First-principles data

When As incorporated on the N sublattice (AsN) in Zr6N in C2/m (1 in 4) is calculated with HSE06, the mean density of states in a window of roughly ±0.4 eV centred on EF is 0.583 states/eV per atom.
We ran GFN1-xTB (tight binding) on Na substituting for Zr in ZrS in P4/nmm (1 in 16) and found that its mean density of states in a window of roughly ±0.4 eV centred on EF is 2.342 states/eV per atom.
When Mg incorporated on the Mn sublattice (MgMn) in MnPd2In in Fm-3m (1 in 8) is calculated with PBEsol, the mean density of states in a window of roughly ±0.4 eV centred on EF is 0.486 states/eV per atom, the spin polarization around the Fermi energy is -23.87 %, the total spin moment ms of the cell is 29.37 μ_B and the highest spin magnetic moment among all atomic sites is 3.985 μ_B.
When Ni6CoPt in P-6m2 is calculated with r2SCAN+rVV10, the mean density of states in a window of roughly ±0.4 eV centred on EF is 1.302 states/eV per atom, the spin polarization around the Fermi energy is -76.34 % and the highest spin magnetic moment among all atomic sites is 2.065 μ_B.
When a neutral Co-site vacancy (v_Co) in HfVCo4 in F-43m (24-atom cell) is calculated with PBEsol, the mean density of states in a window of roughly ±0.4 eV centred on EF is 1.531 states/eV per atom.
We ran r2SCAN on HfTi2Si3 in C2 and found that its mean density of states in a window of roughly ±0.4 eV centred on EF is 0.394 states/eV per atom, its G_VRH is 98.42 GPa, its modulus of elasticity (Hill average) is 243.6 GPa, its enthalpy of mixing ΔH_mix from the Cmcm end members TiSi and HfSi is 21.33 meV/atom, its Poisson's ratio (Hill) is 0.237 and its aggregate compressional wave velocity VP is 6.691 km s⁻¹.
When a neutral Te-on-Pd antisite in kotulskite (PdTe) in P63/mmc (32-atom cell) is calculated with optB88-vdW, the mean density of states in a window of roughly ±0.4 eV centred on EF is 0.525 states/eV per atom.
We ran WC on neutral antisite Ga on the Se sublattice (GaSe) in BaCu2GaSe4 in I-42m (32-atom cell) and found that its mean density of states in a window of roughly ±0.4 eV centred on EF is 0.301 states/eV per atom.
When Ru incorporated on the Co sublattice (RuCo) (site 1 of 2) in G-phase Ti6Co7Al16 (1 in 7) is calculated with HLE17, the mean density of states in a window of roughly ±0.4 eV centred on EF is 0.662 states/eV per atom, the spin polarization around the Fermi energy is -14.23 %, the total spin moment ms of the cell is 3.434 μ_B and the highest spin magnetic moment among all atomic sites is 0.497 μ_B.
We ran PBEsol on Ta incorporated on the Sc sublattice (TaSc) (next to 7 Ga) in Sc4PdGa3 in Pmm2 (1 in 16) and found that its mean density of states in a window of roughly ±0.4 eV centred on EF is 0.780 states/eV per atom.
When Ta2CSe2 in C2/m is calculated with r2SCAN, the mean density of states in a window of roughly ±0.4 eV centred on EF is 0.203 states/eV per atom.
We ran HSE06 on Ti2WNi in Cmmm (remark: doubtful: the cells may be in different spin or electronic states, so their differences needn't come from the stated change) and found that its mean density of states in a window of roughly ±0.4 eV centred on EF is 0.626 states/eV per atom, its G_VRH is 58.99 GPa and its modulus of elasticity (Hill average) is 159.7 GPa.
When a neutral interstitial Ne atom (Ne_i) in Sc5Pd4Ge6 in C2/m (30-atom cell) is calculated with BEEF-vdW, the mean density of states in a window of roughly ±0.4 eV centred on EF is 0.351 states/eV per atom.
We ran r2SCAN on neutral antisite Ir on the La sublattice (IrLa) in LaIr2Ga2 in P4/nmm (30-atom cell) and found that its mean density of states in a window of roughly ±0.4 eV centred on EF is 0.494 states/eV per atom.
When Sn incorporated on the In sublattice (SnIn) in ScIr2In in Fm-3m (1 in 8) is calculated with HSE12s, the mean density of states in a window of roughly ±0.4 eV centred on EF is 0.357 states/eV per atom.
We ran vdW-DF2 on Sc5SiSe2S3 in C2/m and found that its mean density of states in a window of roughly ±0.4 eV centred on EF is 0.255 states/eV per atom.
When Al4Zr2C5 in R-3m is calculated with rVV10, the mean density of states in a window of roughly ±0.4 eV centred on EF is 0.170 states/eV per atom.
When a neutral Te-site vacancy (VTe) (next to 1 Ga and 5 In) in In2GaTe2Se in I4mm (30-atom cell) is calculated with r2SCAN, the mean density of states in a window of roughly ±0.4 eV centred on EF is 0.320 states/eV per atom.
We ran HSE06 on a neutral Au-site vacancy (VAu) (site 2 of 3) in Sr2Au4AlSn3 in P-4m2 (30-atom cell) and found that its mean density of states in a window of roughly ±0.4 eV centred on EF is 0.373 states/eV per atom.
We ran AM05 on PtCu3 in Pm-3m and found that its mean density of states in a window of roughly ±0.4 eV centred on EF is 0.512 states/eV per atom.
We ran r2SCAN on Ga incorporated on the Co sublattice (GaCo) (site 2 of 2) in MnFe4Co2 in Fmm2 (25% Ga) (remark: doubtful) and found that its mean density of states in a window of roughly ±0.4 eV centred on EF is 0.663 states/eV per atom, its spin polarization around the Fermi energy is -34.04 %, its total spin moment ms of the cell is 26.29 μ_B and its highest spin magnetic moment among all atomic sites is 3.268 μ_B.
We ran OFR2 on Bi substituting for Te (site 3 of 3) in Hf3ZrS5Te3 in P3m1 (1 in 12) and found that its mean density of states in a window of roughly ±0.4 eV centred on EF is 0.236 states/eV per atom.
We ran HSE06 on La3Pd in Pnma and found that its mean density of states in a window of roughly ±0.4 eV centred on EF is 0.959 states/eV per atom.
We ran HSE06 on Hf3Ti2W3C4 in P3m1 and found that its mean density of states in a window of roughly ±0.4 eV centred on EF is 0.552 states/eV per atom.